First-principles data

WC run on tetragonal LiZnAsO4 (space group I-4, no. 82) (remark: doubtful: it includes the strain energy of another functional's geometry) finished: E_form = -1.5 eV/atom
rVV10 run on triclinic Ba2Se2S (space group P-1, no. 2) (remark: doubtful: it includes the strain energy of another functional's geometry) finished: E_form = -1.6 eV/atom
MACE-MPA-0 (machine-learned potential) run on orthorhombic MgAl2Se4 (space group Cccm, no. 66) finished: E_form = -0.9 eV/atom
PET-MAD-S 1.6 (machine-learned potential) run on rhombohedral InGa5ScP7 (space group R3m, no. 160) finished: E_form = -0.6 eV/atom
rev-vdW-DF2 run on rhombohedral MoTe3S8 (space group R-3m, no. 166) (remark: doubtful: it includes the strain energy of another functional's geometry) finished: E_form = -0.2 eV/atom
r2SCAN+D3(BJ)-ATM+SOC run on LaPd2Au (space group P4/mmm) finished: E_form = -0.7 eV/atom
r2SCAN+D3(BJ)-ATM run on tetragonal Ca6AgAuIn4 (space group I4/mmm, no. 139) finished: E_form = -0.6 eV/atom
GGA-PBEsol run on rhombohedral Ta3Nb3Pt2 (space group R32, no. 155) finished: E_form = -0.4 eV/atom
SOGGA run on orthorhombic Ba4Zn3CdSn4 (space group Imm2, no. 44) (remark: doubtful: it includes the strain energy of another functional's geometry) finished: E_form = -0.5 eV/atom
PET-OMAD-S (machine-learned potential) run on tetragonal TaTi3C2N2 (space group I4/mmm, no. 139) finished: E_form = -1.4 eV/atom
r2SCAN+rVV10 run on monoclinic P8SeS3 (space group Cm, no. 8) finished: E_form = -0.1 eV/atom
RPA@PBEsol run on cubic HfCo4Pt (space group F-43m, no. 216) (remark: doubtful: it includes the strain energy of another functional's geometry) finished: E_form = -0.4 eV/atom
vdW-DF run on tetragonal Na3H2F (space group I4/mmm, no. 139) finished: E_form = -1.3 eV/atom
GGA-PBEsol run on cubic Sc6Ga2N (space group Fm-3m, no. 225) finished: E_form = -0.8 eV/atom
revTPSS run on tetragonal HfMgAl2 (space group P4/mmm, no. 123) finished: E_form = -0.3 eV/atom
PET-MAD-S 1.6 (machine-learned potential) run on tetragonal Zr2RuIn (space group P4/mmm, no. 123) finished: E_form = -0.5 eV/atom